{"formula": "a shorted capacitor of tetragonal (P4mm) BaTiO3 (001) between MoO2-ended SrMoO3(001) electrodes", "case": "17 cation planes thick, ending in BaO, cubic perovskite SrMoO3 strained to fit the film, abrupt single-domain model, at the interface that the polarization points toward", "xc": "r2SCAN+rVV10", "remark": "not checked against measurements", "Ba(film)–Mo(electrode) contacts per unit interface area [per nm²]": 25.4, "closest Ba(film)···Mo(electrode) contact [Å]": 3.48, "average Ba–Mo contact length (Ba in the film, Mo in the electrode) [Å]": 3.48, "Ba(film)–Sr(electrode) contacts per unit interface area [per nm²]": 6.4, "closest Ba(film)···Sr(electrode) contact [Å]": 4.05, "average Ba–Sr contact length (Ba in the film, Sr in the electrode) [Å]": 4.05}